crystal	space group	functional	elastic shear modulus [GPa]	Young's modulus [GPa]
Sc₂(SeO₃)₂(SeO₄)	P2₁/c	r2SCAN+rVV10	31	76